DFT results

Formula; Theory; Remark; Log10 of an upper bound on the high-pressure rate constant in s⁻¹ (200 °C); Log10 of an upper bound on the high-pressure rate constant in s⁻¹ (300 °C); Log10 of an upper bound on the high-pressure rate constant in s⁻¹ (400 °C)
gas-phase reaction [GaCl2(OH)]2 → 2 GaCl2(OH); a collision-limit estimate on CCSD(T)//PBE0-D3(BJ); not checked against measurements; -2.3; 1.7; 4.4